First-principles data

PBEsol run on tetragonal V₃PdCu (space group I4mm) finished: mean atomic volume = 12.9 Å³ per atom
r2SCAN+D3(BJ) run on rhombohedral VTe₂H (space group R3m), sheet, 3 ML finished: electron effective mass = 0.61 m0
LDA run on Zn3CuS4 (space group P-43m) finished: mean atomic volume = 18.4 Å³ per atom
r2SCAN run on trigonal MgZrSb₂ (space group P3̄m1), (101̄0) slab, t_film = 7.1 Å finished: surface formation energy = 0.81 J m-2
r2SCAN+rVV10 run on monoclinic HfTi₄MoN₆ (space group C2/m), (100) slab, t_film = 9.1 Å finished: D(E) averaged from about 0.2 eV below to about 0.2 eV above EF = 0.348 states/eV per atom
PBEsol run on tetragonal Nb₂Pd (space group I4/mcm), (100) slab, t_film = 12.6 Å finished: D(E) averaged from about 0.2 eV below to about 0.2 eV above EF = 1.092 states/eV per atom
rVV10 run on trigonal TiPtTe₄ (space group P3̄m1), point defect Sb_Pt, site fraction 1/4 finished: ΔE_sub = 1.58 eV
PBEsol run on cubic PtBiS (space group P2₁3), (001) slab, t_film = 9.4 Å finished: D(E) averaged from about 0.2 eV below to about 0.2 eV above EF = 0.362 states/eV per atom